| formula | space group | system | functional | remark | result | experiment |
|---|---|---|---|---|---|---|
| Ca2Au2PSb | P3m1 | S substituting for Sb, 1 in 9 | SOGGA11 | doubtful: it includes the strain energy of another functional's geometry | substitution energy E_sub 0.33 eV | - |
| tetragonal ordered Cd0.5Zn0.5Te | I-42d | - | PET-OMat-S (machine-learned potential) | - | E_f -0.47 eV/atom | - |
| tetragonal BaIn2PtRh (100) | P4/nmm | 7.0 Å thick | HISS+SOC | - | computed VBM–CBM gap 0.00 eV | - |
| Y3RhZn2 | P4/mmm | Co substituting for Rh, 1 in 4 | PBEsol+SOC | - | electronic density of states near the Fermi level (within about 0.4 eV) 0.748 states/eV per atom; total spin moment m_s of the cell 0.440 μB; highest spin magnetic moment among all atomic sites 0.797 μB; largest single-atom μ_orb (magnitude) 0.069 μB | - |
| orthorhombic AsAu2KSe4 | I222 | - | DFT-HSE06 | - | median energy of optical excitations 5.111 eV | - |
| hexagonal ordered Ta0.5Nb0.5C | P-6m2 | Cr incorporated on the Nb sublattice, 1 in every 8 substituted | r2SCAN+rVV10 | doubtful | total spin moment m_s of the cell 2.366 μB | - |
| tetragonal C2Mg | P42/mnm | Ir incorporated on the Mg sublattice, 1 in every 16 substituted | DFT-PBEsol | doubtful: the result may have an error that comes from the set-up or the analysis | highest spin magnetic moment among all atomic sites 0.537 μB | - |
| cubic Laves phase GdIr2 | - | Hf incorporated on the Gd sublattice, 1 in every 8 substituted | DFT-PBEsol | - | substitution energy E_sub 0.57 eV | - |
| rhombohedral BaNi3 (11-20) | R-3m | 12.2 Å thick | BEEF-vdW | doubtful: it includes the strain energy of another functional's geometry | specific surface energy 1.07 J m⁻² | - |
| RhPtSi | F-43m | Al substituting for Pt, 1 in 8 | DFT-r2SCAN | - | substitution energy E_sub 0.63 eV | - |
| trigonal Ba3LaO9Ta2 | P-3m1 | Sb incorporated on the Ta sublattice, 1 in every 6 substituted | optB86b-vdW | doubtful: the average over energy may be far from the value at the Fermi level itself, and can even change the other way | electronic density of states near the Fermi level (within about 0.4 eV) 0.155 states/eV per atom | - |
| rhombohedral Au6GeSr (11-20) | R-3m | 10.3 Å thick | PET-MAD-S 1.6 (machine-learned potential) | - | specific surface energy 0.77 J m⁻² | - |
| tetragonal ordered GaP0.8As0.2 | I-4m2 | - | DFT-r2SCAN | - | hole effective mass (harmonic mean over directions) 0.209 m₀ | - |
| hexagonal Co3Ru7 | P-6m2 | - | DFT-PBEsol | - | C13 168.3 GPa; C33 576.6 GPa; C44 148.4 GPa; highest spin magnetic moment among all atomic sites 1.186 μB; Voigt-Reuss-Hill Poisson ratio ν_VRH 0.265 | - |
| hexagonal AuZn4Zr | P6/mmm | Ti incorporated on the Zr sublattice, 1 in every 6 substituted | DFT-r2SCAN | - | cell length a 4.295 angstrom; unit cell dimension c 5.943 angstrom; average bond length at the dopant site (14 nearest neighbors) 2.871 angstrom; ΔV_atom/V_atom -0.923 % | - |
| tetragonal GaSb (001) | P42/mnm | 8.7 Å thick | DFT-HSE06 | - | EA 3.93 eV | GaSb (F-43m): electron affinity = 4.03 eV |